DFT results

Crystal	Space group	System	Functional	Remark	Result
CrB-type YSi	Cmcm	r2SCAN structure, axes c < a < b	LAK	-	average carrier speed at the Fermi level 5.39 ×10⁵ m/s
methylated amorphous SiO2 (a model of SiOCH), with 2.8 Si-CH3 and 1.4 OH per nm²	-	reaction O-H* + MoCp2H2 → O-MoH2(C5H5)* + CpH (MoCp2H2 = bis(cyclopentadienyl)dihydridomolybdenum), 1.45 nm² cell	ωB97M-V//r2SCAN+rVV10	not checked against measurements; one patch of a glass that a learned potential made; the slab may have a lower form	final-state energy with products adsorbed, relative to reactants at infinite separation -0.07 eV; overall reaction energy, separated reactants to separated products 1.25 eV; reaction energy from the separated reactants to the separated products, with the surface annealed 0.96 eV; by-product desorption energy 1.31 eV
aqueous conversion of [Fe(C2H3O2)(OH)(H2O)4]⁺ (octahedral, sextet, ligand bound by 1 carboxyl O) to [Fe(C2H3O2)(OH)(H2O)3]⁺ (octahedral, sextet, ligand bound by 2 carboxyl O)	-	balanced by liquid water; ligand, in any protonation state: acetate	LC-ωPBE-D3(BJ)/SMD//B3LYP-D4 with no outer waters	not checked against measurements	change in standard Gibbs free energy at 25 °C -5.4 kJ/mol
diamond cubic silicon	-	Sb–vacancy pair, net spin 0 μB at charge +1 and 1 μB at charge 0	r2SCAN + one-dimensional multiphonon theory with HSE06 coupling	the spin is unsure; such values missed their lab check badly, and real capture can be far faster	hole capture cross-section σ_p at 300 K via direct multiphonon emission, defect charge q = 0 before capture 1e-14 cm²
CoCl2* + H* → CoCl* + HCl* step on the (110) surface of CoAl with mixed Al/Co termination	-	-	harmonic transition-state theory on RPBE//rev-vdW-DF2	the program warned about an electronic state	log10(k_f/s⁻¹) at 200 °C, per site at unit coverages -3.1; log10(k_f/s⁻¹) at 300 °C, per site at unit coverages 0.0; log10(k_f/s⁻¹) at 400 °C, per site at unit coverages 2.1; log10 of the reverse rate constant in s⁻¹ at 300 °C, per site at unit coverages 5.3
bare Cu(111) surface relative to amorphous HfO2 with 6.7 OH nm⁻²	-	initial uptake of (cyclopentadienyl)tris(dimethylamido)hafnium after the inhibitor butyl(dimethylamino)dimethylsilane (100 Pa; a layer with a one-molecule gap in each cell wherever it stays), precursor at 10 Pa	transition-state theory on rev-vdW-DF2//r2SCAN+rVV10 (no better than guessing on published processes)	this method missed its lab check on sticking probabilities; first steps on ideal surfaces, not a film's selectivity; one patch of a glass that a learned potential made; this approach missed its lab check on selectivity; uptake on Cu(111) is rough	log10 of the ratio of the uptake rate on Cu(111) to that on HfO2 at 150 °C -1.6; log10 of the ratio of the uptake rate on Cu(111) to that on HfO2 at 250 °C -2.5; log10 of the ratio of the uptake rate on Cu(111) to that on HfO2 at 350 °C -2.8
interstitial H in amorphous Ga-Zn oxide (Ga:Zn = 2:1)	-	-	HSE	a learned potential made the glass; not checked against measurements	site-to-site spread (SD) of the lowest single-hop O–O proton transfer barrier, q = +1 0.36 eV; std. dev. over sites of the lowest single-hop barrier, H from metal to hydroxyl, charge -1 0.45 eV
the (112)[1-10] symmetric tilt grain boundary in rutile TiO2	-	-	r²SCAN	not checked against measurements; may depend on the cell's size	grain boundary energy 0.816 J/m^2; ΔV/A 0.18 Å